Computed values

Formula & Space group & Case & Functional & Remark & Result \\
\hline
BaSrCaRuO₆ & #216 & - & SevenNet-0 (machine-learned potential) & not the ground state & E$_{f}$ -2.19 eV/atom \\
HfCoSi2 & Cmcm & - & DFT-HSE06 & - & theoretical bandgap 0.00 eV \\
geikielite (MgTiO3) & R-3 & Mo substituting for Ti, 1 in 8 & DFT-PBEsol & - & total spin moment m$_{s}$ of the cell 2 Bohr magnetons \\
Mo$_{2}$Si$_{6}$Ta & C222, No. 21 & neutral Mo vacancy (V$_{\mathrm{Mo}}$), pure-element reservoirs, 36-atom supercell & PET-MAD-S 1.6 (machine-learned potential) & - & formation enthalpy 3.11 eV \\
AgTi$_{2}$ & I4/mmm, No. 139 & Pd at the Ag position (Pd$_{\mathrm{Ag}}$), 1-in-9 replacement & WC & - & density of states within about 0.4 eV of the Fermi energy 0.796 states/eV per atom \\
(11$\bar{2}$0) AlAs$_{4}$B$_{3}$ surface & R3m, No. 160 & slab thickness = 3.5 Å & r²SCAN+SOC & - & ionization potential (IP) 5.74 eV \\
Heusler FeCo2Ge & Fm-3m & Pb substituting for Ge, 25% Pb & DFT-r2SCAN & - & density of states within about 0.4 eV of the Fermi energy 0.309 states/eV per atom; total spin moment m$_{s}$ of the cell 24 Bohr magnetons; maximum spin magnetic moment on a single atom 3.144 Bohr magnetons \\
beta-In$_{2}$S$_{3}$ & - & Sb at the S position (Sb$_{\mathrm{S}}$) (site 1 of 3), 1-in-24 replacement & DFT-r2SCAN & - & energy of substitution 2.87 eV \\